According to HISS + transition-state theory with r2SCAN prefactors, H interstitial in amorphous In-Ga-Zn-O (In:Ga:Zn = 4:2:3) (mean over samples) (remark: a learned potential made the glass; the activation energy is too high, to judge by measurements) has an E_a from an Arrhenius fit of the defect diffusivity over 100–400 °C, charge state +1 of 1.51 eV. According to r2SCAN + transition-state theory, V_O in a-In-Ga-Zn-O (In:Ga:Zn = 5:1:6) (162-atom sample no. 7) (remark: a learned potential made the glass; not checked against measurements; corrected for the glass's own relaxation) has an E_a from an Arrhenius fit of the defect diffusivity over 100–400 °C, charge state +2 of 1.14 eV and a log D_0 (base 10, D_0 in cm²/s) from the Arrhenius relation D = D_0 exp(-E_a/kT), q = +2, 100 to 400 °C of -1.7. At the DD-PBE0 + transition-state theory with r2SCAN prefactors level, interstitial H in amorphous In-Ga-Zn oxide (In:Ga:Zn = 4:1:1) (mean over samples) (remark: a learned potential made the glass; the activation energy is too high, to judge by measurements) shows an E_a from an Arrhenius fit of the defect diffusivity over 100–400 °C, charge state +1 of 1.37 eV. According to HSE06 (relaxed in HSE06) + transition-state theory with r2SCAN prefactors, V_O in a-In-Ga-Zn-O (In:Ga:Zn = 5:1:3) (168-atom sample no. 6) (remark: a learned potential made the glass; not checked against measurements) has an E_a from an Arrhenius fit of the defect diffusivity over 100–400 °C, charge state +2 of 1.29 eV and a log D_0 (base 10, D_0 in cm²/s) from the Arrhenius relation D = D_0 exp(-E_a/kT), q = +2, 100 to 400 °C of 0.1.